Simulation summary

| Crystal | System | Theory | Isotropic ¹⁷O hyperfine coupling a [MHz] | Axial ¹⁷O hyperfine coupling b (A∥ = a + 2b) [MHz] | Quadrupole coupling eQVzz/h of ¹⁷O [MHz] | Net spin on the atom (in its Voronoi cell) [electrons] |
|---|---|---|---|---|---|---|
| monoclinic hafnium oxide | Mg–W defect pair (Mg_Hf–W_Hf), charge -1, spin 1/2, about C1 symmetry, nucleus: O with 1 W at 1.86 Å, 1 Hf at 2.09 Å and 1 Mg at 2.30 Å, 1.86 Å from the atom with the most spin | PBEsol on HSE06 geometries | 2.10 | -5.75 | -2.24 | 0.036 |